Computed values

crystal	space group	case	functional	remark	result
CoPdZn₂	P4/mmm	(110)-oriented surface, 8.2 Å film	DFT (r2SCAN)	-	DOS within ~0.2 eV of EF 0.532 states/eV per atom; spin polarisation of the electronic states near the Fermi level -21.66 %; highest spin magnetic moment among all atomic sites 1.969 μ_B
Co₂CuRu	I4̄m2	(100)-oriented surface, 3.5 Å film	rMS-RPBEl	-	magnetic moment 1.35 μ_B/atom
BrCoTe	Pmmn	-	PBEsol+DMFT	-	largest paramagnetic-state d-shell local moment at long times 0.283 μ_B; instantaneous d-shell moment (maximum over sites) 1.407 μ_B
HfMoZr	I4mm	(100)-oriented surface, 6.7 Å film	r2SCAN+SOC	doubtful: the cells may differ in a second way, such as a distortion that only some of them made, so their differences needn't come from the stated change	surface energy 2.10 J/m^2
BMg₂	P3̄m1	(112̄0)-oriented surface, 7.8 Å film	MGGAC	doubtful	DOS within ~0.2 eV of EF 0.268 states/eV per atom
Bi6SbAs3Se4	P1	-	PET-MAD-S 1.6 (machine-learned potential)	-	transverse acoustic velocity vT in polycrystalline form 1.400 km/s; Debye temperature derived from elastic moduli 149.6 K
NiAgCu2Al6	Cm	(010) surface, 8.2 Å film	hybrid DFT (HSE06)	-	DOS within ~0.2 eV of EF 0.218 states/eV per atom
hexagonal Ga₃Pu	-	Zn at the Ga position, 1 in 18	DFT (r2SCAN)	not the ground state	DOS within ~0.4 eV of EF 0.755 states/eV per atom; spin polarisation of the electronic states near the Fermi level 49.92 %; total spin moment ms of the cell 30.91 μ_B; highest spin magnetic moment among all atomic sites 5.022 μ_B
Mo₄V	C2/m	-	DFT (PBEsol)	-	calculated band gap Eg 0.00 eV
HfSi₂Ta₂Zr	I4mm	(100)-oriented surface, 3.8 Å film	hybrid DFT (HSE06)	-	DOS within ~0.2 eV of EF 0.997 states/eV per atom
nickel(II) oxide	R3̄m	As at the O position, 1 in 14	DFT (PBEsol)	doubtful	total spin moment ms of the cell 0.037 μ_B; highest spin magnetic moment among all atomic sites 1.287 μ_B
Ca₄Pd₃Rh	P4/mmm	neutral Pd vacancy (site 2 of 3), 32-atom cell, from the pure elements	OFR2	doubtful: it includes the strain energy of another functional's geometry	defect formation enthalpy ΔHf 0.92 eV
Cd₃Mg₂SSe₄	R3m	(112̄0)-oriented surface, 8.4 Å film	DFT-LDA	-	EA 4.41 eV
Cr3Si-type PtV₃	-	-	hybrid DFT (HSE06)	-	VRH Poisson's ratio 0.291; longitudinal sound velocity vl (polycrystalline) 6.196 km/s; transverse acoustic velocity vT in polycrystalline form 3.366 km/s; Debye temperature derived from elastic moduli 469.4 K
Au₂ScZn	Fm3̄m	(110)-oriented surface, 9.2 Å film	hybrid DFT (HSE06)	-	calculated band gap Eg 0.00 eV
Ge₇S₂Se₂Te₃	Cm	neutral Ge antisite on the Te site (site 2 of 3), 56-atom cell	hybrid DFT (HSE06)	-	calculated largest eigenvalue gap in the neighborhood of the Fermi level 0.249 eV; calculated HOMO-LUMO gap 0.000 eV